Calculated properties

Within r²SCAN, a Zn atom (bonded to 4 O; 3.14 Å from the defect) at an O vacancy holding one H (charge +1; as H on metal; the missing O was bonded to 1 Ga and 3 Zn; nearest metals Zn at 1.8 Å, Zn at 1.9 Å, Zn at 2.8 Å, Ga at 3.0 Å and Zn at 3.2 Å) in amorphous Ga-Zn oxide (Ga:Zn = 1:2) (remark: not checked against measurements; a learned potential made the glass; includes a lasting rearrangement of the glass; without the cell's charged background, about 0.2 eV higher per unit of positive charge; with the core hole its sign may differ) is found to have a Zn 1s XPS binding energy shift (initial-state approximation) referenced to the mean of all Zn sites in the defect-free film of 0.49 eV and a Zn 1s binding energy shift without final-state effects, relative to the same atom in the absence of the defect of 0.15 eV.

A Zn atom (neighbours O at 1.91, 1.98, 2.01 and 2.10 Å; nearest metal Zn at 2.71 Å; 2.88 Å from the defect) at interstitial H (charge +1; as a hydroxyl; nearest metals Zn at 2.4 Å, Zn at 2.5 Å, Zn at 2.5 Å, Zn at 2.6 Å and Zn at 2.8 Å) in amorphous Ga-Zn oxide (Ga:Zn = 1:5) was studied in r²SCAN (remark: not checked against measurements; a learned potential made the glass; includes a lasting rearrangement of the glass; without the cell's charged background, about 0.2 eV higher per unit of positive charge; with the core hole its sign may differ), where its Zn 1s XPS binding energy shift (initial-state approximation) referenced to the mean of all Zn sites in the defect-free film equals 0.30 eV and its Zn 1s binding energy shift without final-state effects, relative to the same atom in the absence of the defect equals 0.51 eV.

Within r²SCAN, a Zn atom (bonded to 4 O; 2.37 Å from the defect) at interstitial H (charge +1; as a hydroxyl; nearest metals Zn at 2.3 Å, Zn at 2.4 Å, Zn at 2.5 Å, In at 2.6 Å and Zn at 2.7 Å) in amorphous In-Zn oxide (In:Zn = 1:2) (remark: not checked against measurements; a learned potential made the glass; includes a lasting rearrangement of the glass; without the cell's charged background, about 0.2 eV higher per unit of positive charge; with the core hole its sign may differ) is found to have a Zn 1s XPS binding energy shift (initial-state approximation) referenced to the mean of all Zn sites in the defect-free film of 0.14 eV and a Zn 1s binding energy shift without final-state effects, relative to the same atom in the absence of the defect of -0.13 eV.

A Zn atom (bonded to 4 O; 3.27 Å from the defect) at an O vacancy holding one H (charge +1; as H on metal; the missing O was bonded to 3 In; nearest metals In at 1.9 Å, In at 2.3 Å, In at 2.6 Å, Zn at 3.3 Å and Zn at 3.3 Å) in amorphous In-Zn oxide (In:Zn = 1:1) was studied in r²SCAN (remark: not checked against measurements; a learned potential made the glass; includes a lasting rearrangement of the glass; without the cell's charged background, about 0.2 eV higher per unit of positive charge; with the core hole its sign may differ), where its Zn 1s XPS binding energy shift (initial-state approximation) referenced to the mean of all Zn sites in the defect-free film equals -0.01 eV and its Zn 1s binding energy shift without final-state effects, relative to the same atom in the absence of the defect equals -0.07 eV.

Within r²SCAN, a Zn atom (bonded to 4 O; 2.50 Å from the defect) at an O vacancy (charge +2; the missing O was bonded to 1 In and 2 Zn; nearest metals Zn at 2.2 Å, In at 2.2 Å, Zn at 2.2 Å, Zn at 2.5 Å and Zn at 2.8 Å) in amorphous In-Zn oxide (In:Zn = 1:3) (remark: not checked against measurements; a learned potential made the glass; without the cell's charged background, about 0.2 eV higher per unit of positive charge; with the core hole its sign may differ) is found to have a Zn 1s XPS binding energy shift (initial-state approximation) referenced to the mean of all Zn sites in the defect-free film of 0.04 eV and a Zn 1s binding energy shift without final-state effects, relative to the same atom in the absence of the defect of 0.21 eV.

Within r²SCAN, a Zn atom (bonded to 3 O; to 4 O without the defect; 2.39 Å from the defect) at an O vacancy (charge +2; the missing O was bonded to 1 Ga and 3 Zn; nearest metals Zn at 2.3 Å, Zn at 2.4 Å, Zn at 2.6 Å, Ga at 3.0 Å and Zn at 3.4 Å) in non-crystalline In–Ga–Zn oxide with [In]:[Ga]:[Zn] = 2:1:3 (remark: not checked against measurements; a learned potential made the glass; without the cell's charged background, about 0.2 eV higher per unit of positive charge; with the core hole its sign may differ) is found to have a Zn 1s XPS binding energy shift (initial-state approximation) referenced to the mean of all Zn sites in the defect-free film of 0.65 eV and a Zn 1s binding energy shift without final-state effects, relative to the same atom in the absence of the defect of 0.99 eV.

A Zn atom (bonded to 4 O; 3.38 Å from the defect) at an O vacancy holding two H (charge 0; as two H on metals; the missing O was bonded to 2 In and 2 Zn; nearest metals Zn at 2.1 Å, Zn at 2.1 Å, In at 2.2 Å, In at 2.8 Å and Zn at 3.2 Å) in amorphous indium zinc oxide with an atomic In:Zn ratio of 1:5 was studied in r²SCAN (remark: not checked against measurements; a learned potential made the glass; with the core hole its sign may differ), where its Zn 1s XPS binding energy shift (initial-state approximation) referenced to the mean of all Zn sites in the defect-free film equals -0.05 eV and its Zn 1s binding energy shift without final-state effects, relative to the same atom in the absence of the defect equals 0.07 eV.

A Zn atom (with a share of the trapped electrons; neighbours O at 1.89, 1.98 and 2.48 Å; nearest metal Ga at 2.30 Å; 4.29 Å from the defect) at an O vacancy holding one H (charge -1; as H on metal; the missing O was bonded to 3 Ga; nearest metals Ga at 1.5 Å, Ga at 2.0 Å, Zn at 2.7 Å, Ga at 2.8 Å and Zn at 3.4 Å) in amorphous gallium zinc oxide with an atomic Ga:Zn ratio of 2:1 was studied in r²SCAN (remark: not checked against measurements; a learned potential made the glass; metals trap two of the electrons; without the cell's charged background, about 0.2 eV higher per unit of positive charge; with the core hole its sign may differ), where its Zn 1s XPS binding energy shift (initial-state approximation) referenced to the mean of all Zn sites in the defect-free film equals 0.41 eV and its Zn 1s binding energy shift without final-state effects, relative to the same atom in the absence of the defect equals 0.25 eV.

Within r²SCAN, a Zn atom (bonded to 4 O; 3.88 Å from the defect) at an O vacancy holding one H (charge +1; as H on metal; the missing O was bonded to 1 In and 2 Ga; nearest metals Ga at 2.1 Å, In at 2.5 Å, Ga at 2.6 Å, Ga at 3.2 Å and Ga at 3.4 Å) in amorphous In-Ga-Zn oxide (In:Ga:Zn = 1:4:1) (remark: not checked against measurements; a learned potential made the glass; without the cell's charged background, about 0.2 eV higher per unit of positive charge; with the core hole its sign may differ) is found to have a Zn 1s XPS binding energy shift (initial-state approximation) referenced to the mean of all Zn sites in the defect-free film of 0.34 eV and a Zn 1s binding energy shift without final-state effects, relative to the same atom in the absence of the defect of 0.17 eV.

A Zn atom (bonded to 4 O; 3.43 Å from the defect) at an O vacancy (charge +2; the missing O was bonded to 1 In and 2 Ga; nearest metals Ga at 2.4 Å, In at 2.5 Å, Ga at 3.4 Å, In at 3.4 Å and Ga at 3.4 Å) in amorphous In-Ga-Zn oxide (In:Ga:Zn = 2:3:1) was studied in r²SCAN (remark: not checked against measurements; a learned potential made the glass; includes a lasting rearrangement of the glass; without the cell's charged background, about 0.2 eV higher per unit of positive charge; with the core hole its sign may differ), where its Zn 1s XPS binding energy shift (initial-state approximation) referenced to the mean of all Zn sites in the defect-free film equals -0.41 eV and its Zn 1s binding energy shift without final-state effects, relative to the same atom in the absence of the defect equals -0.14 eV.

Within r²SCAN, a Zn atom (bonded to 4 O; to 5 O without the defect; 3.06 Å from the defect) at two interstitial H from a split H2 (charge 0; as one H on metal and a hydroxyl; the metals nearest to either H are Zn at 1.7 Å, In at 2.1 Å, In at 2.6 Å, In at 2.8 Å and In at 2.9 Å) in amorphous indium zinc oxide with an atomic In:Zn ratio of 2:1 (remark: not checked against measurements; a learned potential made the glass; with the core hole its sign may differ) is found to have a Zn 1s XPS binding energy shift (initial-state approximation) referenced to the mean of all Zn sites in the defect-free film of 0.04 eV and a Zn 1s binding energy shift without final-state effects, relative to the same atom in the absence of the defect of 0.15 eV.

Within r²SCAN, a Zn atom (bonded to 4 O; 3.90 Å from the defect) at an O vacancy (charge +2; the missing O was bonded to 1 In and 2 Zn; nearest metals Zn at 2.0 Å, In at 2.2 Å, Zn at 2.4 Å, Ga at 2.7 Å and Ga at 2.7 Å) in amorphous InGaZnO4 (remark: not checked against measurements; a learned potential made the glass; without the cell's charged background, about 0.2 eV higher per unit of positive charge; with the core hole its sign may differ) is found to have a Zn 1s XPS binding energy shift (initial-state approximation) referenced to the mean of all Zn sites in the defect-free film of 0.03 eV and a Zn 1s binding energy shift without final-state effects, relative to the same atom in the absence of the defect of -0.03 eV.